{"formula": "ZrW2O8 (zirconium tungstate)", "sg": "P-3m1", "xc": "mBEEF", "conduction-band effective mass [m_0]": 0.86}